r2SCAN+rVV10 run on Ge2S3 in R-3 (remark: without LO-TO splitting) finished: highest optical phonon frequency at Γ = 314 cm^-1
SG4 run on CuAgAl2Se2Te2 in P1 finished: reciprocal of the direction-averaged inverse hole effective mass = 0.265 m₀, ω_max(Γ) of the simulation cell = 350.1 cm^-1
r2SCAN+rVV10 run on Ni₄MnGe₃ in Im3̄m (remark: not the ground state) finished: total magnetic moment per atom = 0.56 Bohr magnetons per atom
DFT-PBEsol run on Zr₂RuHg in P4/mmm, on the lattice of Zr2RuZn (remark: without LO-TO splitting) finished: highest optical phonon frequency at Γ = 241 cm^-1
DFT-PBEsol run on SrCaRh2Zn in Imm2 (remark: without LO-TO splitting) finished: highest optical phonon frequency at Γ = 226 cm^-1
hybrid DFT (HSE06) run on ordered Cd₀.₂Zn₀.₈Te in R3m finished: calculated E_gap = 1.89 eV
WC run on LaAuCu4 in F-43m finished: N(E) within ~0.2 eV of EF = 0.458 states/eV per atom
r2SCAN+D3(BJ)-ATM+SOC run on Ga2Te3 in I41md (remark: doubtful: it includes the strain energy of another functional's geometry) finished: E_form = -0.35 eV/atom; vs expt.: Ga2Te3 (F-43m): formation enthalpy -193 kJ/mol, or -0.40006 eV/atom (298 K, calorimetry)